Computed values

When Al2NP [Cm] is calculated with TM, the formation energy per atom is -0.78 eV atom⁻¹.